Calculated properties

r²SCAN gives Co2 Ga1 Nb2 Sb1 [I-42d, No. 122] a directional harmonic mean hole mass ⟨1/m_h*⟩⁻¹ of 0.570 m0.
r²SCAN+rVV10 predicts that a neutral S-on-Se antisite (site 3 of 3) in Cd7ZnS5Se3 [P3m1] (48-atom cell, from the pure elements) has a formation energy E_f of -0.35 eV.